Calculated properties

With PBE+D3, we obtain for the (010) surface plane of Ga2AlP3 (Imm2, orthorhombic) (t_film = 11.7 Å) (remark: doubtful: it includes the strain energy of another functional's geometry) a γ_surf of 0.9 J/m^2. Calculations on the (010) surface of iridarsenite (IrAs2) (P21/c) (12.2 Å film) with DFT-PBE (remark: doubtful: it includes the strain energy of another functional's geometry) yield a γ_surf of 1.4 J/m^2.